a shorted capacitor of polar (Pca21) Hf0.5Zr0.5O2 (001) between Ti-ended TiN(111) electrodes, 8 cation planes thick, ordered alloy, rock-salt TiN strained to fit the film, abrupt single-domain model, polarization counted from cubic fluorite, with Y in place of all the outermost cations and 1/2 O removed for each outermost cation at its top interface by PBEsol with a finer k-mesh on r2SCAN+rVV10 geometries (remark: not checked against measurements) → energy asymmetry between the polar states, E(Pup) − E(P_down) -0.52 J m-2
wurtzite-type Al0.67Sc0.33N(0001) capacitor with Ti-terminated TiN(111) electrodes at zero bias, 8 cation planes thick, ordered alloy with zigzag chains of the rarer cation, rock-salt TiN strained to fit the film, single domain, with Al in place of the metal of the electrode's first plane at its top interface by PBEsol with a finer k-mesh on r2SCAN+rVV10 geometries (remark: not checked against measurements; the electrode is strained by up to 5.6%; an interface reacted) → energy asymmetry between the polar states, E(Pup) − E(P_down) -1.25 J m-2
polar o-phase (Pca21) Hf0.5Zr0.5O2 (111) layer between two grounded Pt (111) contacts, 6 cation planes thick, ordered alloy, fcc Pt strained to fit the film, abrupt single-domain model, polarization counted from cubic fluorite, with 1/2 N added for each outermost cation at its top interface by PBEsol with a finer k-mesh on r2SCAN+rVV10 geometries (remark: not checked against measurements; an electrode reconstructed) → energy asymmetry between the polar states, E(Pup) − E(P_down) 0.02 J m-2